| Crystal | Symmetry | Functional | Result |
|---|---|---|---|
| ZrHfN2 | Pmmn | DFT-r2SCAN | heat of formation -1.92 eV per atom |
| monoclinic Na2CdSiSeTe3 | No. 8 | r2SCAN+rVV10+SOC | heat of formation -0.63 eV per atom |
| trigonal Ge3S2Se4 | No. 164 | TM | electronic density of states near the Fermi level (within about 0.2 eV) 0.111 states/eV per atom |
| hexagonal HfPtGe | No. 189 | DFT (LDA) | calculated band gap E_g 0.00 eV |